First-principles data

We ran DFT (PBE) on the (110) surface of Ni2GeSi [Pmm2] (6.9 Å film) and found that its work function is 4.69 eV.